Computed values

stannite-type CuMn$_{2}$InSe$_{4}$, -2.25% (001) biaxial strain, out-of-plane dimension fixed; DFT-LDA; largest single-site spin moment (m$_{max}$) 4.489 μB
V6Mo3MnCr2 [Cmmm], +1.2% uniaxial strain along [010]; r²SCAN; longest Mn bond length in the first coordination shell 2.551 angstrom; average transverse strain -0.473 %
LiPbNO [R3m]; PET-OMat-S (machine-learned potential) (remark: without LO-TO splitting); highest-frequency Γ mode without LO–TO splitting 534 1/cm
MgLa2Al [P4/mmm]; GGA-PBEsol; formation energy -0.22 eV atom⁻¹